Simulation summary

According to bond-order (force field), ordered Zn0.25Cd0.75Te in P-43m (ε_[110] = -1.2%, uniaxial) has a V/N of 32 A^3/atom.
At the DFT-PBE level, CdClMgP in Pmm2 shows a mass per unit volume of 3.103 g/cc, an average nearest-neighbor distance of 2.496 Å, a unit-cell edge length a of 4.395 Å, a lattice parameter b of 4.412 Å, a unit-cell edge length c of 5.607 Å and a mean Mg-site bond distance (CN = 2) of 2.498 Å.
According to DFT (LDA), CdSe in Fm-3m (remark: doubtful) has a density of states N(E) averaged over approximately EF ± 0.2 eV of 0.219 states/eV per atom.
According to PET-OMat-S (machine-learned potential), LaMnAu2 in P4/mmm (-1% biaxial strain in the (001) plane) has an energy relative to the unstrained structure of 0.956 meV/atom and an average of the two in-plane principal stresses (tension taken as positive) of -0.707 GPa.
At the DFT-r2SCAN level, N8Nb4Ta3V in Cm ((001) plane strained biaxially by -1.2%) shows a V/N of 10 A^3/atom.
At the WC level, FeLaO3 in Pm-3m (3 GPa) shows a total magnetic moment per atom of 0.6 μB per atom. Measurements on FeLaO3 (orthorhombic perovskite, Pnma) at ambient pressure find a saturation moment per atom of 0.0088 μB (single crystal, in a saturating field, weak ferromagnetic moment of canted antiferromagnet).
According to DFT-PBEsol, Bi2Ni3Sn2 in Cm ((010) plane strained biaxially by -2%) has a calculated energy band gap of 0.0 eV.
According to AM05, Al2AsGa2N2P in P2 (remark: doubtful) has a density of states N(E) averaged over approximately EF ± 0.2 eV of 0.096 states/eV per atom.
According to PET-MAD-S 1.6 (machine-learned potential), ordered Hf0.25Ti0.75Si in Pm ((001) plane strained biaxially by -1.5%) has an energy relative to the unstrained structure of 6.207 meV/atom and an average of the two in-plane principal stresses (tension taken as positive) of -4.403 GPa.
According to DFT-r2SCAN, I6LiSbTl2 in Fm-3m (at the lattice parameters of Cs2LiSbI6) has an average nearest-neighbor distance of 3.243 Å and a mean Tl-site bond distance (CN = 12) of 4.246 Å.
At the GW (G0W0 from PBE) level, cuprite Cu2O shows a calculated energy band gap of 1.3 eV. Experimentally, Cu2O (Pn-3m) has a band gap of 2.17 eV (0 K, direct).
At the DFT-PBEsol level, AuSbSn8 in C222 ((010) plane strained biaxially by +1.5%) shows a unit-cell edge length a of 6.515 Å, a lattice parameter b of 11.72 Å, a unit-cell edge length c of 6.987 Å, a mass per unit volume of 7.893 g/cc and an average nearest-neighbor distance of 2.903 Å.